Calculated properties

With hybrid DFT (HSE06), we obtain for LiSrB3S6 (space group Cc) an electronic dielectric constant of 3.95, a n of 1.99, a birefringence δ of 0.353, a sub-bandgap reflectance of 0.109 and an electronic polarizability of 27.5 Å³ per formula unit.